Simulation summary

An In atom (with a share of the trapped electrons; neighbours O at 2.14, 2.26, 2.27 and 2.40 Å; nearest metal In at 2.94 Å; 3.17 Å from the defect) at interstitial H (charge -1; as a hydroxyl; nearest metals In at 2.6 Å, Zn at 2.7 Å, In at 2.7 Å, In at 2.7 Å and Zn at 2.8 Å) in amorphous indium-zinc oxide (2:1 In:Zn) was studied in HSE06 on r²SCAN geometries (remark: such values missed their lab check, which had only other elements; a learned potential made the glass; it may ionize in a larger cell; metals trap two of the electrons, and in HSE06 such forms are almost never as stable as charge +1), where its quadrupole coupling C_Q of ¹¹⁵In equals -336 MHz and its field-gradient asymmetry η equals 0.19.

An In atom (bonded to 6 O at 2.08 to 2.28 Å) in amorphous InGaZnO4 of low density (5.24 g/cm³) (defect-free, quenched sample 2) was studied in LAK on r²SCAN geometries (remark: such values missed their lab check, which had only other elements; a learned potential made the glass), where its quadrupole coupling C_Q of ¹¹⁵In equals -156 MHz.

An In atom (bonded to 6 O at 2.07 to 2.37 Å) in amorphous In2O3 (quenched, defect-free, sample ID 2) was studied in r2SCAN meta-GGA (remark: such values missed their lab check, which had only other elements; a learned potential made the glass), where its quadrupole coupling C_Q of ¹¹⁵In equals 122 MHz and its field-gradient asymmetry η equals 0.14.

Within HSE06 on r²SCAN geometries, an In atom (bonded to 6 O; 3.23 Å from the defect) at interstitial H (charge -1; as H on metal; nearest metals In at 1.9 Å, In at 1.9 Å, Ga at 2.5 Å, Ga at 2.6 Å and In at 3.2 Å) in amorphous indium-gallium oxide (2:1 In:Ga) (remark: such values missed their lab check, which had only other elements; a learned potential made the glass; usually not the lowest form at this charge; includes a lasting rearrangement of the glass) is found to have a quadrupole coupling C_Q of ¹¹⁵In of -167 MHz.

An In atom (bonded to 5 O at 2.07 to 2.54 Å) in non-crystalline In–Ga–Zn oxide with [In]:[Ga]:[Zn] = 3:1:2 (quenched, defect-free, sample ID 2) was studied in HSE06 on r²SCAN geometries (remark: such values missed their lab check, which had only other elements; a learned potential made the glass), where its quadrupole coupling C_Q of ¹¹⁵In equals 211 MHz.

Within HSE06 on r²SCAN geometries, an In atom (bonded to 6 O; to 5 O without the defect; 3.82 Å from the defect) at interstitial H (charge -1; as H on metal; nearest metals In at 1.9 Å, In at 2.0 Å, Ga at 2.6 Å, In at 2.9 Å and Ga at 3.4 Å) in amorphous In-Ga oxide (In:Ga = 1:1) (remark: such values missed their lab check, which had only other elements; a learned potential made the glass; usually not the lowest form at this charge; includes a lasting rearrangement of the glass) is found to have a quadrupole coupling C_Q of ¹¹⁵In of -305 MHz.

Within r²SCAN with semicore states, an In atom (bonded to 6 O at 2.08 to 2.30 Å) in non-crystalline In–Ga–Zn oxide with [In]:[Ga]:[Zn] = 3:1:1 (quenched, defect-free, sample ID 3) (remark: such values missed their lab check, which had only other elements; a learned potential made the glass) is found to have a quadrupole coupling C_Q of ¹¹⁵In of -187 MHz.

Within HSE06 on r²SCAN geometries, an In atom (bonded to 6 O; 2.37 Å from the defect) at an O vacancy holding one H (charge +1; as H on metal; the missing O was bonded to 1 In and 3 Ga; nearest metals Ga at 1.6 Å, Ga at 2.3 Å, In at 2.4 Å, Ga at 2.5 Å and Ga at 3.1 Å) in non-crystalline In–Ga–Zn oxide with [In]:[Ga]:[Zn] = 1:3:2 (remark: such values missed their lab check, which had only other elements; a learned potential made the glass; the sign means little, as η is near 1) is found to have a quadrupole coupling C_Q of ¹¹⁵In of -162 MHz.